Calculated properties

r2SCAN+rVV10 predicts that an uncharged 180° domain wall in SnS-type GeS monolayer (at -2% strain along the armchair axis with the other axis held, started between two rows, two walls per 10 cells) (remark: not checked against measurements; the wall may be at a saddle, and functionals differ widely) has a domain wall formation energy (< 0 when stripe domains are lower in energy) of 176.63 meV/Å, a domain-wall width from the steepest row-to-row gradient of 2.1 Å and a max. polar off-centering between DWs divided by the monodomain value of 1.04. DFT (LDA) gives an uncharged 180° domain wall in a CuInP2S6-type monolayer of CuAlP2Se6 (started between two rows of mobile ions, two walls per 2 cells) (remark: not checked against measurements; the wall may be at a saddle, and functionals differ widely) a domain wall formation energy (< 0 when stripe domains are lower in energy) of -12.42 meV/Å and a max. polar off-centering between DWs divided by the monodomain value of 1.18. DFT (LDA) predicts that an uncharged 180° domain wall in a CuInP2S6-type monolayer of CuYP2S6 (started between two rows of mobile ions, two walls per 4 cells) (remark: not checked against measurements; the wall may be at a saddle, and functionals differ widely) has a domain wall formation energy (< 0 when stripe domains are lower in energy) of -27.84 meV/Å, a domain-wall width from the steepest row-to-row gradient of 5.2 Å and a max. polar off-centering between DWs divided by the monodomain value of 1.03. DFT (LDA) gives an uncharged 180° domain wall in an SnS-type monolayer of Pb2STe (Pb and S above, Pb and Te below) (periodic array of walls, two per 6 cells, starting from a row with the metal above) (remark: not checked against measurements; the wall may be at a saddle, and functionals differ widely) a domain wall formation energy (< 0 when stripe domains are lower in energy) of 13.88 meV/Å and a max. polar off-centering between DWs divided by the monodomain value of 1.01. DFT (LDA) predicts that an uncharged 180° domain wall in NbOI2-type NbOCl2 monolayer (at +4% strain along the metal-oxygen chain axis with the other axis held, started between two pairs of chains, two walls per 4 cells) (remark: not checked against measurements; the wall may be at a saddle, and functionals differ widely) has a domain wall formation energy (< 0 when stripe domains are lower in energy) of 0.80 meV/Å, a domain-wall width from the steepest row-to-row gradient of 3.7 Å and a max. polar off-centering between DWs divided by the monodomain value of 1.